[HISS] Ba3ZrTiRuO9 (Amm2): magnetic moment = 0.13 μB per atom
[HSE06] As1 Cd1 Cs2 H1 (P21/m, No. 11): computed direct band gap = 2.134 eV, median of the energy distribution of optical transitions = 4.295 eV
[EAM (force field)] Ti2MoCu (Fm-3m): polycrystalline longitudinal elastic wave velocity v_l = 5.346 km/s, polycrystalline transverse sound velocity = 2.712 km/s, Debye characteristic temperature from elastic data = 359.6 K
[MS0] Al4 Co2 Sc3 (P-6, No. 174), (0001)-layered antiferromagnetic order: density of states N(E) averaged over approximately E_F ± 0.2 eV = 0.491 states/eV per atom, spin polarization around the Fermi energy = -13.56 %, maximum spin magnetic moment on a single atom = 0.920 Bohr magnetons, total energy with respect to the ferromagnetically initialised solution = -12.54 meV per Co atom
[PBEsol] Ba1 H1 Sb1 (P1, No. 1), biaxial ε_∥ = -1.5%, (010) plane: computed direct band gap = 0.417 eV
[r2SCAN] RbPbAs (P63mc): V/N = 35.6 Å3/atom
[LDA] Hf2Ge (I4/mcm): V/N = 18.3 Å3/atom
[OFR2] Ta7 W1 (Cmmm, No. 65), under uniaxial strain of -1% in the [100] direction: density of states N(E) averaged over approximately E_F ± 0.2 eV = 1.204 states/eV per atom